## Na2LiAu3C6 (space group R32)
PET-OMAD-S (machine-learned potential) results
isotropic shear modulus μ (Hill approximation): 18.83 GPa
polycrystalline Young's modulus (Hill): 48.36 GPa
highest Γ-point phonon frequency of the simulation cell: 1975 1/cm
LiAuC2–NaAuC2 mixing energy (P-6m2 endmembers as reference): 3.936 meV per atom
Hill-averaged Poisson ratio: 0.284

## tetragonal FeVTa6 (space group I4/mmm)
PET-OMat-S (machine-learned potential) results
isotropic shear modulus μ (Hill approximation): 46.21 GPa
polycrystalline Young's modulus (Hill): 128.4 GPa
elastic tensor component C11: 250.9 GPa
elastic tensor component C12: 169.1 GPa
elastic tensor component C13: 161.4 GPa
elastic tensor component C33: 261.2 GPa

## TiCu2 (space group P6/mmm)
EAM (force field) results
isotropic shear modulus μ (Hill approximation): 43.31 GPa
polycrystalline Young's modulus (Hill): 114.0 GPa
elastic tensor component C11: 190.6 GPa
elastic tensor component C12: 78.90 GPa
elastic tensor component C13: 48.03 GPa
elastic tensor component C33: 200.4 GPa

## orthorhombic Ag3Pd4Ni (space group Fmmm)
EAM (force field) results
isotropic shear modulus μ (Hill approximation): 40.56 GPa
polycrystalline Young's modulus (Hill): 112.0 GPa
highest Γ-point phonon frequency of the simulation cell: 208.7 1/cm
Pd5Ag3–Ni5Ag3 mixing energy (Fmmm endmembers as reference): 1.058 meV per atom
Hill-averaged Poisson ratio: 0.381
isotropic aggregate VP: 4.355 km/s